Computed values

- α-cristobalite SiO2(101) with 4.9 single silanols per nm², band of the O-H stretch of hydrogen-bonded OH bonded to Hf and Si (one mode per cell) at the reacting site before the step O-HfCl3* + HCOOH → O-HfCl2(O2CH)* + HCl (earlier: HfCl4 binds at O-H and loses Cl as HCl), 1.6 nm² cell: PBEsol (remark: such values missed their lab check in r2SCAN+rVV10) harmonic vibrational frequency 3267 cm-1
- uncovered (110) face of molybdenum, band of the symmetric Mo-Si stretch of SiH bonded to four Mo (one mode per cell) at the reacting site before the step SiH2* → SiH* + H* (earlier: SiH4 dissociates at its bond to H, then the fragment gives H to the face), 1.1 nm² cell: rev-vdW-DF2 (remark: such values missed their lab check in r2SCAN+rVV10) harmonic vibrational frequency 367 cm-1
- β-Si3N4(0001) with 6.0 NH2 and 6.0 NH per nm², band of the Si-N stretch of NH2 bonded to Si (one mode per cell) at the reacting site after the step N-H* + SiMe3Cl → N-SiMe2Cl* + CH4, 1.5 nm² cell: rev-vdW-DF2 (remark: such values missed their lab check in r2SCAN+rVV10; the product may have lower forms) harmonic vibrational frequency 824 cm-1
- α-Al$_{2}$O$_{3}$(0001) (hydroxylated, bridging OH: 15.3 nm⁻²), band of the Al-O stretch of OH bonded to two Al (3 modes per cell) at the reacting site after the step O-SiMe3* + Al2Me6 → O-Al2Me5* + SiMe4 (earlier: SiMe3(NMe2) binds at O-H and loses NMe2 as HNMe2), 1.4 nm² cell: r2SCAN+rVV10 (remark: such values missed their lab check in r2SCAN+rVV10; the product may have lower forms; less sure, as it couples to atoms that were held) harmonic vibrational frequency (intensity-weighted average) 673 cm-1
- m-hafnium dioxide, Sc$_{\mathrm{Hf}}$-C$_{\mathrm{O}}$ associate, charge +1, at a 3-fold site of O, C1 symmetry, local vibrational mode: the only one, mainly a stretch of O-C: r2SCAN (remark: its lab check passed, but had no case like this; the ground state's spin is unsure) harmonic frequency 1244 cm-1, harmonic vibrational wavenumber after ¹²C → ¹³C isotopic substitution of the defect's C 1214 cm-1, ω$_{harm}$ (¹⁶O→¹⁸O, one O at 1.32 Å from defect C) 1217 cm-1
- wurtzite GaN (space group P63mc), Mn on Ga's site next to interstitial N, charge -1, Cs symmetry, local vibrational mode: the 3rd highest of 3, in a phonon gap: HSE06 at r2SCAN's lattice (remark: its lab check passed, but had no case like this) harmonic frequency 437 cm-1
- uncovered (0001) face of ruthenium, band of the skeletal bend at Ru bonded to C and 9 Ru (mixed with the skeletal bend at CH2 bonded to C and three Ru; antisymmetric Ru-C stretch of CH2 bonded to C and three Ru; one mode per cell) at the reacting site before the step ZnEt* → Zn* + Et* (earlier: ZnEt2 dissociates at its bond to Et), 1.0 nm² cell: r2SCAN+rVV10 (remark: such values missed their lab check in r2SCAN+rVV10) harmonic vibrational frequency 322 cm-1, harmonic frequency with H replaced by D 275 cm-1
- SH/H-terminated Ge(100)-(2×1) (one of each per dimer, all SH on the same side of the dimer row), band of the bend of SH bonded to Ge (the lower in wavenumber of 2 such; one mode per cell) at the reacting site before the step S-H* + SiMe3(NMe2) → S-SiMe3* + HNMe2, 1.3 nm² cell: PBEsol harmonic vibrational frequency 663 cm-1